crystal & symmetry & system & functional & result \\
\hline
Mn3(BO3)2 & Pnnm & - & r²SCAN+U, with HSE06's ε∞ & maximum zone-center phonon frequency with LO-TO splitting 1389 1/cm; birefringence in the static limit 0.121 \\
TiSb2 & I4/mcm & (101) surface & r2SCAN & γ_surf 0.94 J/m^2 \\
LiCo6Ge6 & P6/mmm & - & r2SCAN & shear elastic modulus 99 GPa; Young's modulus E 243 GPa \\
Sb4Se3 & Pnma & - & r²SCAN+D4 & net spin moment 0.00 μB/atom \\
Hg2SiF5 (10-1) & P2_1/m & - & r²SCAN+rVV10 & workfunction 6.59 eV \\
SrBi2Nb2O9 & I4/mmm & (105) surface & r2SCAN & γ_surf 0.84 J/m^2 \\
Rb2Li2SiO4 & P-1 & - & Boltzmann equation in r²SCAN & ratio of coherence conductivity κc to total lattice thermal conductivity κL at 300 K (BTE with the r2SCAN functional) 23.01 %; ratio of κL in the most conductive direction to that in the least conductive at 300 K (Boltzmann transport, r²SCAN) 1.50; lowest directional κL at 300 K (r2SCAN) 1.02 W m⁻¹ K⁻¹; ⟨Γ/ω⟩ (phonon BTE, r2SCAN, 300 K) 3.93 %; isotropic average of the lattice thermal conductivity tensor at 300 K (Boltzmann transport, r2SCAN meta-GGA) 1.32 W m⁻¹ K⁻¹ \\
Sc3SeS2 & P6_3/mmc & spin-orbit: if heavy & r2SCAN & electrical resistivity due to phonon scattering at 300 K in the direction of highest conductivity (r²SCAN plus any spin-orbit coupling correction) 55.50 μΩ-cm; resistivity anisotropy ρ_max/ρ_min (r2SCAN, with any spin-orbit correction) 1.02; Ziman resistivity ρe-ph at T = 77 K (r²SCAN plus SOC correction, if any) 8.04 μΩ-cm; temperature coefficient of the phonon-limited resistivity at 300 K 0.369 % per K; Drude momentum relaxation time of electrons at 300 K in r2SCAN, with any spin-orbit coupling correction included 6.0 fs; unscreened plasma frequency (r2SCAN, spin-orbit corrected where applicable) 3.79 eV \\
Cu2GaAlO4 & P-3m1 & - & PBEsol, with HSE06's band energies & percentage of hole resistivity due to acoustic phonon scattering (rounded to the nearest 5%) 20 %; hole momentum relaxation time 17 fs; c-axis hole mobility (tetragonal, trigonal or hexagonal crystal) 5 cm² V⁻¹ s⁻¹; hole mobility along the highest-mobility axis (full matrix elements) 16 cm² V⁻¹ s⁻¹; magnitude of the Seebeck coefficient at a hole concentration of 10¹⁸ cm⁻³ in that model 770 uV/K; density of states effective mass m*d of holes from HSE06 bands 16.59 mₑ \\
LiCa3Ga3 & C2/m & - & PBEsol & theoretical band gap 0.00 eV \\
As2Se3 & R-3m & - & HSE06+D3 & net spin moment 0.00 μB/atom \\
KNa2GaS3 & P21/c & - & r2SCAN & net spin moment 0.00 μB/atom \\